a collision-limit estimate on PBE0-D3(BJ) predicts that the gas-phase reaction BH3(SMe2) → BH3 + Me2S (remark: not checked against measurements) has an upper-limit estimate of log10(k_∞ / s⁻¹) at T = 200 °C of 3.6, an upper-limit estimate of log10(k_∞ / s⁻¹) at T = 300 °C of 6.0 and an upper-limit estimate of log10(k_∞ / s⁻¹) at T = 400 °C of 7.6. r2SCAN with semicore states predicts that a Ga atom (bonded to 4 O at 1.83 to 1.89 Å) in amorphous indium-gallium oxide (1:1 In:Ga) (defect-free, quenched sample 3) (remark: such values missed their lab check; a learned potential made the glass) has a ⁷¹Ga quadrupole coupling constant (C_Q) of 20.7 MHz. HSE06 on r2SCAN geometries gives an O atom (bonded to 3 In and 1 Zn at 2.05 to 2.16 Å) in amorphous mixed oxide of indium, gallium and zinc in the atomic proportions 3:1:2 (defect-free, quenched sample 3) (remark: such values missed their lab check; a learned potential made the glass) a C_Q (e²qQ/h) of ¹⁷O of 2.56 MHz. r2SCAN + T-matrix and Boltzmann transport gives B-site In in c-BN (neutral, 1e20 defects/cm³) (remark: this method missed its lab check) a lattice thermal conductivity reduction at 300 K of 64 % and a defect contribution to the thermal resistivity at 300 K of 2.1 m K/kW. rev-vdW-DF2 gives O in place of one Mo atom 1.2 Å below the Si-terminated hexagonal MoSi2(10-11) surface (O relaxes off the site) (remark: this method missed its lab check on pure metals) an E_f(O_Mo) referenced to H2O(g) − H2(g) and solid Mo of 0.85 eV and an energy change on moving the impurity to this site from an equivalent site 4.6 Å below the surface of -2.17 eV. r2SCAN+rVV10 gives the reaction O-H* + Hf(NEtMe)4 → O-Hf(NEtMe)3* + HNEtMe (first ligand exchange) on hydroxyl-terminated β-Ga2O3(010), 5.8 terminal OH and 5.8 bridging OH per nm² (1.37 nm² cell) a TS distance between the H and N atoms that become bonded of 1.44 Å, a TS distance between the Hf and O atoms that become bonded of 2.31 Å, a TS bond length of the O–H bond that is cleaved of 1.12 Å, a TS bond length of the Hf–N bond that is cleaved of 2.20 Å and a lower bound on the imaginary vibrational wavenumber of the transition state of 609 cm^-1. LDA predicts that the polar Pca2₁ phase of Hf0.5Zr0.5O2 with 6.25 cat.% Al and compensating vacancies on 1.56% of O sites ((001) film at -1% biaxial strain, one quasi-random Hf15Zr15Al2O63 cell, uniform polarization reversal with the polar and spacer layers swapping roles) (remark: the same calculation in r2SCAN+rVV10 missed its lab check; real films switch at far lower fields) has an intrinsic coercive field from the maximum slope of the switching path, forward of 8.2 MV/cm and a backward-switching intrinsic E_c, from the steepest gradient of the energy–polarization path of 3.5 MV/cm. rev-vdW-DF2//r2SCAN+rVV10 predicts that the etch reaction GaF3(s) + 2 HCl(g) → GaFCl2(g) + 2 HF(g) of bulk GaF3 crystal in R-3c (remark: only r2SCAN+rVV10 has a lab check's verdict) has an overall energy of reaction per atom etched of 1.45 eV. RPBE//rev-vdW-DF2 predicts that the surface step CH3C(N)CHO* + O* → CH3C(N)CO* + OH* on the (111) face of copper (remark: not checked against measurements) has a reaction energy for separately adsorbed reactants and products of 0.13 eV. r2SCAN on r2SCAN+rVV10 geometries predicts that a surface Al atom (bonded to 9 Al, and to N of the adsorbate; 0.2 Å above the adsorbate-free surface's top heavy atom; one of 2 alike) beside intact adsorbed NH2 on bare Al(111) (coverage 0.91 per nm²) has an Al Bader charge (ground state) of 0.64 e and an Al Bader charge (core-hole state, incl. hole charge) of -0.57 e. HISS gives C-site F in 4H-SiC (on the quasi-cubic site of C, net spin 0 μB at charge +1 and 1 μB at charge 0) (remark: from an extrapolated curve; such barriers missed their lab check, and real ones can be far lower) a classical e⁻ capture barrier (CCD curve crossing, q_initial = +1) of 0.02 eV, a Marcus electron-capture barrier, q = +1 of 0.03 eV and a Marcus-theory energy barrier to hole capture, initial charge 0 of 2.21 eV. r2SCAN predicts that an O atom (bonded to 1 In and 2 Ga; 2.65 Å from the defect) at an O vacancy holding one H (charge +1; as H on metal; the missing O was bonded to 2 In, 1 Ga and 1 Zn; nearest metals Ga at 2.0 Å, In at 2.0 Å, In at 2.5 Å, Zn at 2.8 Å and Zn at 3.5 Å) in InGaZnO4 (amorphous, low density, 4.75 g/cm³) (remark: such values missed their lab check; a learned potential made the glass) has a C_Q (e²qQ/h) of ¹⁷O of -5.00 MHz and an electric field gradient asymmetry parameter of 0.56. r2SCAN predicts that an O atom (bonded to 4 In at 2.10 to 2.26 Å) in amorphous indium-zinc oxide (5:1 In:Zn) (defect-free, quenched sample 2) (remark: such values missed their lab check; a learned potential made the glass; the sign means little, as η is near 1) has a C_Q (e²qQ/h) of ¹⁷O of 2.05 MHz and an electric field gradient asymmetry parameter of 0.96. a collision-limit estimate on ωB97M(2)//PBE0-D3(BJ) gives the gas-phase reaction SnH2(thf) → SnH2 + THF (thf: tetrahydrofuran) (remark: not checked against measurements) an upper-limit estimate of log10(k_∞ / s⁻¹) at T = 200 °C of 8.7, an upper-limit estimate of log10(k_∞ / s⁻¹) at T = 300 °C of 10.0 and an upper-limit estimate of log10(k_∞ / s⁻¹) at T = 400 °C of 11.0. r2SCAN + SOC + Boltzmann transport with a constant relaxation time predicts that the yttrium iridium silicide YIrSi in Pnma (r2SCAN structure, axes b < a < c) (remark: the same calculation in r2SCAN missed its lab check on Hall coefficients for a constant mean free path; the mean Hall coefficient's sign depends on the scattering that is assumed) has an ordinary Hall effect (OHE) coefficient in a weak a-axis magnetic field at 295 K (negative for electrons) of 3.55 ×10⁻¹⁰ m³/C, a weak-field ordinary Hall coefficient at 295 K with the magnetic field along the b axis of 1.94 ×10⁻¹⁰ m³/C, a R_H (ordinary, B → 0, B ∥ c, T = 295 K, negative if electron-like) of -2.92 ×10⁻¹⁰ m³/C and an ordinary Hall coefficient R_0 in the weak-field limit at 295 K, averaged over directions (negative for electron-like carriers) of 0.855 ×10⁻¹⁰ m³/C. HSE06 gives an interstitial H atom in gallium arsenide GaAs (charge 0, spin 1/2, about C3v symmetry, nucleus: As with 4 Ga at 2.43 to 2.46 Å, 3.63 Å from the atom with the most spin, mean of 3 alike) (remark: this charge is never the stable one; the isotropic part lacks core polarization; in a test radical the isotropic part was over 25% off the all-electron value) a ⁷⁵As principal hyperfine coupling constant of smallest magnitude of 53.4 MHz, a ⁷⁵As A-tensor principal value (second largest in magnitude) of 55.9 MHz and a ⁷⁵As A-tensor principal value A_3 (ordered by increasing magnitude) of 58.1 MHz. PBE0-D3(BJ) predicts that gaseous SbMe2(NEtMe) has a closest Sb-C separation between the central atom and its ligands of 2.150 Å, a longest center-to-ligand Sb-C distance of 2.161 Å, a d_Sb-N (central atom-ligand bond) of 2.038 Å, an intrinsic atomic orbital partial charge on the central antimony of 0.87 e and an atoms-in-molecules (AIM) charge of the central Sb atom of 1.27 e. optB88-vdW//rev-vdW-DF2 predicts that HMe-amd adsorbed on Sc/Si-terminated ScSi(010) (axes c < a < b) (HMe-amd: N,N'-dimethylacetamidine) (remark: the same calculation in rev-vdW-DF2 missed its lab check on binding energies; the program warned about an electronic state) has a Gibbs adsorption energy within the harmonic approximation at 200 °C and 10 Pa of -0.42 eV, a Gibbs adsorption energy within the harmonic approximation at 300 °C and 10 Pa of -0.12 eV and a Gibbs adsorption energy within the harmonic approximation at 400 °C and 10 Pa of 0.17 eV. r2SCAN (VASP) gives Sb substituting for C at an intrinsic stacking fault (ISF) on (111) in C in Fd-3m (charge +1, relative to its site in the bulk) (remark: not checked against measurements) an E_site at d = 0.3 Å from the fault center (hexagonal layer) of -0.799 eV, an E_site at d = 1.8 Å from the fault center (hexagonal layer) of -0.392 eV, an E_seg (cubic stacking, 2.3 Å from the fault midplane) of -0.341 eV, an E_seg (cubic stacking, 3.9 Å from the fault midplane) of 0.069 eV and an E_seg (cubic stacking, 10.1 Å from the fault midplane) of -0.001 eV. rev-vdW-DF2 predicts that AlHF2 adsorbed on W(110) (remark: this method missed its lab check) has an E_ads (negative if bound) of -2.49 eV and a formation energy with Al(s), HF(g) and H2(g) as reference states of -4.69 eV. r2SCAN gives a freestanding (111) thin film (t = 0.61 nm) of cobalt silicide CoSi2 in Fm-3m (6 atomic layers, both faces Si-terminated and cut 0.77 Å above the next Co layer) (remark: this method missed its lab check on elements' work functions) a work function of 5.31 eV. r2SCAN gives oxygen-vacancy–sulfur complex near the interface of an amorphous HfO2 film on amorphous In3GaZn2O8 (0.1 Å into the amorphous HfO2 from interface 1) (remark: one site in one model; a metastable level in HSE06; the glass itself may hold the carrier; the same calculation in HSE06 missed its lab check) a (+1/0) charge transition level above the a-In3GaZn2O8 VBM of 0.15 eV. ωB97M-V without VV10//ωB97X-D3(BJ) gives gaseous RuBr2(CO) (name: dibromo(carbonyl)ruthenium) (remark: not checked against measurements) a mean static electronic polarisability of 14.9 Å³. DD-r2SCAN gives interstitial Mo in monoclinic HfO2 in P21/c (net spin 1 μB at charge +5 and 2 μB at charge +4) (remark: the spin is unsure; an unsure charge correction) an E(+5/+4) - E_VBM of 1.60 eV and an E_CBM - E(+5/+4) of 4.98 eV. CCSD(T)//PBE0-D3(BJ) predicts that the gas-phase reaction AlF3(NCMe) → AlF3 + MeCN (NCMe: acetonitrile) has a bond dissociation enthalpy (BDE) at 298 K of 127.5 kJ/mol. DD-PBE0 gives chlorine substituting for oxygen in amorphous indium gallium zinc oxide (In:Ga:Zn = 1:3:6) (at an O site originally bonded to Ga at 1.82 Å, Ga at 1.83 Å, Zn at 1.98 Å, Fermi level at the conduction band minimum, against ½Cl2 and ½O2) (remark: a learned potential made the glass; not checked against measurements; one site in one model; the ion has left its site, so it's more like an interstitial near a neutral vacancy) a formation energy at charge -1 of 2.50 eV. PBEsol gives the (11-21)[1-100] symmetric tilt grain boundary in AlB2-type TiB2 (remark: not checked against measurements) a work of separation (W_sep) of 5.87 J/m^2. CCSD(T)-corrected RPA+rSE//r2SCAN+rVV10 predicts that Mo(CO)6 on beta-Si3N4 (0001) having 6.0 NH2/nm² plus 6.0 NH/nm² (coverage 0.67 per nm², intact) (remark: not checked against measurements) has an adsorption energy E_ads (negative = exothermic) of -0.40 eV. transition-state theory on ωB97M-V//r2SCAN+rVV10 predicts that MoO2Cl2 adsorbed on a full inhibitor layer of dichlorodimethylsilane (bound by SiMe2Cl2 + H* → SiC2H6Cl* + HCl; 3.6 per nm²), less one molecule per cell, on amorphous Al2O3 with 7.2 OH per nm² (1.11 nm² cell, gas at 10 Pa) (remark: not checked against measurements; one patch of a glass that a learned potential made; the slab has a lower form; with estimated vibrations) has a common logarithm of the fraction of sites occupied by the intact molecule at equilibrium at 400 °C, disregarding reactions of -8.2. PBEsol on r2SCAN geometries gives Ga replacing Re at the I_2 fault, (0001) plane, in Re in P6_3/mmc (remark: not checked against measurements; the reference site may not be converged) an E_seg at the site nearest the fault plane, negative for binding of 0.156 eV and a segregation energy at the lowest-energy site near the fault (negative = bound) of -0.007 eV. r2SCAN+rVV10 gives (0001)-oriented α-quartz SiO2 with 2 F in place of each of 2.8 O atoms per nm² of its originally bare, siloxane-bridged surface (1.44 nm² cell) (remark: a rebuilt layer, which a real surface needn't reach) a mean Bader charge before modification of surface Si bonded to 1 F of the added atoms of 3.35 e, a mean atoms-in-molecules (AIM) Bader charge after the modification for surface Si having 1 added F in its coordination shell of 3.37 e, an average backbond length to O before the modification for surface Si bound to 1 of the added F (intact backbonds only) of 1.610 Å and a mean Si–O back-bond length after modification, intact back bonds of surface Si bonded to 1 added F of 1.608 Å. harmonic transition-state theory on r2SCAN+rVV10//rev-vdW-DF2 gives the reaction Co(CH3NC(CH3)NCH2)* → Co* + CH3NC(CH3)NCH2* on Co/Si-terminated CoSi(100) precovered with 6.8 SiCl per nm² (1.17 nm² cell) (remark: the same calculation in rev-vdW-DF2 missed its lab check on clean surfaces' barriers; the energy of spin polarization is rev-vdW-DF2's; the layer has a lower arrangement that the search missed; the saddle has no imaginary mode on a rigid slab; the layer rearranges into a lower form than its reference; the slab's lower magnetic state isn't used) a log10 of the forward rate constant in s⁻¹ at 200 °C of 10.8, a log10 of the forward rate constant in s⁻¹ at 300 °C of 11.2 and a log10 of the forward rate constant in s⁻¹ at 400 °C of 11.4.